Simulation summary

Compound, Symmetry, Theory, Density of states within about 0.2 eV of the Fermi energy [states/eV per atom]
CdIn2SnO6, P-6m2, r2SCAN meta-GGA, 0.086